Computed values

* silicon-doped Hf$_{0.5}$Zr$_{0.5}$O$_{2}$ in the polar Pca2_1 phase, Si on 6.25% of cation sites, epitaxially strained to the (001) plane of the polar phase at -1% biaxial strain, in its own lowest-energy orientation, single Hf$_{15}$Zr$_{15}$Si$_{2}$O$_{64}$ SQS: r2SCAN+rVV10 (remark: not checked against measurements; the monoclinic phase is strongly distorted) excess energy over the monoclinic thin film 20.7 meV per formula unit
* Si-doped Pbcn HfO$_{2}$ (6.25 cat.% Si), epitaxially strained to the (001) plane of the polar phase at +3% biaxial strain, in its own lowest-energy orientation, single Hf$_{30}$Si$_{2}$O$_{64}$ SQS: r2SCAN+rVV10 (remark: not checked against measurements) excess energy over the monoclinic thin film 54.0 meV per formula unit